ordered BaZn1.5Cd0.5O3 (C2) | HISS+SOC (remark: doubtful: it includes the strain energy of another functional's geometry) | ΔE_mix vs. Immm BaZn2O3 and Immm BaCd2O3 18.25 meV per atom